When Mg3Ga2O6 in #160 is calculated with DFT-HSE06, the theoretical smallest direct gap is 4.399 eV. We ran DFT-r2SCAN on Mg3CdB8 in P6/mmm and found that its theoretical band gap is 0.00 eV. When Al3As2Sb in #156 is calculated with DFT-PBEsol (remark: doubtful), the mean electron effective mass is 0.10 electron masses. We ran DFT-r2SCAN on Au3Cd in #221 and found that its electron-phonon coupling constant λ is 0.375 and its electrons' mean free path at 300 K is 14.27 nm.